At the DD-PBE0 on HSE06 geometries level, P_Si-Ga_Si in α-quartz silica (P3₂21) (charge -1, spin 1/2, about C1 symmetry, nucleus: O with 1 P at 1.60 Å and 1 Si at 1.61 Å, 1.6 Å from the atom with the most spin) (remark: this charge is never the stable one) shows an isotropic ¹⁷O hyperfine coupling a of -24.2 MHz, an axial ¹⁷O hyperfine coupling b (A∥ = a + 2b) of -4.06 MHz, a quadrupole coupling eQVzz/h of ¹⁷O of -7.72 MHz and a net spin on the atom (in its Voronoi cell) of 0.025 electrons.